We ran r2SCAN+rVV10 on dicarbonyl(cyclopentadienyl)cobalt adsorbed on a full inhibitor layer of aniline (bound by aniline → C6H6N* + ½ H2; 2.0 per nm²), less one molecule per cell, on Co(0001) (clean surface) (1.47 nm² cell) and found that its shortest distance from the molecule's C to the surface's Co is 1.99 Å, its height of the precursor's Co above the undisturbed layer's top heavy atom is 0.0 Å and its net Bader charge of the adsorbed molecule is -1.27 e.